Calculated properties

r2SCAN+rVV10 run on scheelite-type barium tungstate (001)/tungsten(110) interface finished: vertical distance across the interface = 1.43 Å